- RuRhCoAl (P3m1), (11-20) face, 4.1 Å thick layer: HSE06 density of states within about 0.2 eV of the Fermi level 0.273 states/eV per atom, spin polarisation near the Fermi level 45.25 %, largest spin moment on one atom 2.329 μB
- Rh2B (Pnma), (010) surface, 7.5 Å film: HSE06 density of states within about 0.2 eV of the Fermi level 0.621 states/eV per atom
- LaYPd2In4 (Amm2), (010) face, 11.4 Å thick layer: HSE06 (remark: doubtful) density of states within about 0.2 eV of the Fermi level 0.401 states/eV per atom
- InGeGaTe3 (P3m1): WC density of states within about 0.2 eV of the Fermi level 0.423 states/eV per atom